DFT results

Task: estimate the GGA-PBE result for TiWAlC (P3̄m1).
Answer: volume 14 Å³/atom

Q: What does PBE+D3(BJ) give for Ru₂ClBr₅ (Amm2) (ε_[100] = -1%, uniaxial)?
A: The distance from Br to its farthest first-shell neighbor is 2.498 Å and the strain averaged over the two transverse directions is 0.241 %.

Task: estimate the PET-OMat-S (machine-learned potential) result for an atomically thin sheet of InSe (-0.75% in-plane biaxial strain).
Answer: E_strain 0.805 meV atom⁻¹ and mean in-plane 2D stress (positive = tensile) -0.479 N/m

Q: What does HSE give for an atomically thin sheet of Ti₂S₃Se?
A: The conduction band minimum below the vacuum level is 5.5 eV.

Q: What does GGA-PBEsol give for fluorite-type PtIn₂ (+2% biaxial strain parallel to (001), zero out-of-plane strain) (remark: without LO-TO splitting)?
A: The highest Γ-point phonon frequency is 132 cm⁻¹.

Task: estimate the MACE-MPA-0+D3(BJ) (machine-learned potential) result for NdOI (P4/nmm).
Answer: volume 25 Å³/atom

Task: estimate the SevenNet-0+D3(BJ) (machine-learned potential) result for SrZrO₂I₂ (P4mm).
Answer: lowest ω_opt(Γ) (< 0 if imaginary) 55.07 cm⁻¹

Task: estimate the GFN1-xTB (tight binding) result for SnGeSi (C2/m) (+1% biaxial strain parallel to (001)).
Answer: E_strain 1.448 meV atom⁻¹ and average in-plane stress (tensile positive) 0.936 GPa